Simulation summary

NaCl-type PaC
functional: r2SCAN
crystal density: 12.27 g/cm³
decomposition energy ΔE_d (compound minus competing phases): -52 meV per atom
E_coh per atom: 7.57 eV/atom
DOS(E_F): 0.77 per eV per atom